First-principles data

formula; space group; theory; remark; formation energy [eV/atom]
Y-Ti-In compound Y2TiIn2; Immm; DFT-PBEsol; -; -0.3
LiSnF3 (lithium tin fluoride); R3m; DFT (LDA); -; -2.7
Pt-Cd-Ga compound Pt2CdGa; P4/mmm; AM05; doubtful: it includes the strain energy of another functional's geometry; -0.5
In5NAs4; Imm2; TM; doubtful: it includes the strain energy of another functional's geometry; -0.1